Computed values

According to r²SCAN, Ge substituting for Ga in Ta4ZnGaC2 (P-6m2) (1 in 4) has a mean density of states in a window of roughly ±0.4 eV centred on E$_F$ of 0.364 states/eV per atom.